In at the Σ13 (510)[001] STGB in bcc Mo, solute concentration at the boundary of 1 atom/0.76 nm² by DFT-PBEsol (remark: the same calculation in r2SCAN missed its lab check) => min E<sub>seg</sub> vs. substitutional solute in bulk Mo (E<sub>seg</sub> < 0: segregation favored) -1.27 eV